crystal & space group & method & remark & E$_{form}$ [eV/atom] \\
\hline
Y$_{2}$Ru$_{4}$BCP$_{2}$ & C2/m & DFT-LDA & doubtful: it includes the strain energy of another functional's geometry & -0.72 \\